{"formula": "HfAuCuIn", "case": "(110) film, about 9 Å thick", "xc": "HSE06", "work function [eV]": 4.61}
{"formula": "tetragonal As2CuY", "sg": "I4/mmm, #139", "case": "(1 0 0) slab, 5.8 Å film", "xc": "HSE06", "work function [eV]": 4.57}
{"formula": "tetragonal InMg7Sn2", "sg": "I4/mmm, #139", "case": "(1 0 0) slab, 9.6 Å film", "xc": "r2SCAN+D3(BJ)", "work function [eV]": 3.60}
{"formula": "tetragonal CoCrMn2", "sg": "P4/mmm, #123", "case": "(1 1 0) slab, 8.1 Å film", "xc": "PBEsol", "remark": "doubtful", "work function [eV]": 4.93}
{"formula": "GaNi4Pt4", "case": "(100) slab, about 8 Å thick (on the ordered crystal's own axes), with Fe for the outermost Ni", "xc": "LDA", "work function [eV]": 4.59}
{"formula": "AgAl", "sg": "Fd-3m", "case": "(001) surface, 4.0 Å film", "xc": "HSE06", "remark": "doubtful: the k-mesh, or the interpolation on it, may be too coarse", "work function [eV]": 4.08}
{"formula": "Ni2GaS3", "sg": "Cc", "case": "(010) surface, 5.4 Å film", "xc": "HISS", "work function [eV]": 6.07}
{"formula": "monoclinic BiHfO6Sr2", "sg": "P21/c, #14", "case": "(0 1 0) slab, 8.9 Å film", "xc": "r2SCAN", "remark": "doubtful: a missing or small moment may come from starting with too little spin, or none", "work function [eV]": 5.45}
{"formula": "tetragonal Co2Ni", "sg": "I41/amd, #141", "case": "(0 0 1) slab, 5.2 Å film", "xc": "HSE06", "remark": "doubtful", "work function [eV]": 4.40}
{"formula": "tetragonal Ag3BaSn", "sg": "I4mm, #107", "case": "(1 0 0) slab, 5.0 Å film", "xc": "r2SCAN+rVV10+SOC", "work function [eV]": 3.33}
{"formula": "rhombohedral NiO3Pt", "sg": "R-3, #148", "case": "(11-20) slab, 7.7 Å film", "xc": "PBEsol", "remark": "not the ground state", "work function [eV]": 6.36}
{"formula": "MgCoO3", "sg": "R-3", "case": "(0001) surface, 13.5 Å film", "xc": "r2SCAN+rVV10", "work function [eV]": 7.17}